Task: estimate the rev-vdW-DF2 result for the reaction Ti(CH3CH(CH3)O)3(NH2)* → Ti(CH3CH(CH3)O)3(NH)* + H* on N/Ti-terminated TiN(100).
Answer: breaking N-H bond distance at the TS 1.44 Å, abs(ν_imag) at the TS, rigid slab 1371 cm⁻¹, total net Bader charge of the adsorbed species in the TS geometry -0.73 e and ZPE correction to Ea,fwd -0.17 eV

Task: estimate the rev-vdW-DF2 result for the surface reaction Mo(NH)(PF3)2(ads) → MoN(PF3)2(ads) + H(ads) on the Mo/N-terminated (001) plane of β-Mo2N.
Answer: breaking N-H bond distance at the TS 1.40 Å, abs(ν_imag) at the TS, rigid slab 1189 cm⁻¹, total net Bader charge of the adsorbed species in the TS geometry -1.16 e and ZPE correction to Ea,fwd -0.23 eV

Q: What does rev-vdW-DF2 give for CNH2(a) → CNH(a) + H(a) on the Mo(111) facet?
A: The breaking N-H bond distance at the TS is 1.45 Å, the abs(ν_imag) at the TS, rigid slab is 1427 cm⁻¹, the total net Bader charge of the adsorbed species in the TS geometry is -1.22 e and the ZPE correction to Ea,fwd is -0.25 eV.

Task: estimate the rev-vdW-DF2 result for the reaction NH3* → NH2* + H* on Ru(10-15) precovered with 8.9 O per nm² (1.35 nm² cell) (remark: the barrier may be too high, as the path starts above the reactants' lowest state; the layer rearranges into a higher form than its reference, and a lower one may exist; the search may have missed a lower arrangement of the layer).
Answer: breaking N-H bond distance at the TS 1.51 Å, abs(ν_imag) at the TS, rigid slab 1077 cm⁻¹, total net Bader charge of the adsorbed species in the TS geometry -0.01 e and ZPE correction to Ea,fwd -0.18 eV

Task: estimate the rev-vdW-DF2 result for the reaction TaCp(NH)(CO)* → TaCpN(CO)* + H* on N-terminated ε-TaN(10-11).
Answer: breaking N-H bond distance at the TS 1.36 Å, abs(ν_imag) at the TS, rigid slab 1409 cm⁻¹, total net Bader charge of the adsorbed species in the TS geometry -1.23 e and ZPE correction to Ea,fwd -0.17 eV

Q: What does rev-vdW-DF2 give for the reaction Hf(N(CH3)2)2(NH2)* → Hf(N(CH3)2)2(NH)* + H* on Hf/N-terminated HfN(100) (remark: the barrier may be too low, as DFT didn't follow the whole path)?
A: The breaking N-H bond distance at the TS is 1.30 Å, the abs(ν_imag) at the TS, rigid slab is 1214 cm⁻¹, the total net Bader charge of the adsorbed species in the TS geometry is -0.70 e and the ZPE correction to Ea,fwd is -0.16 eV.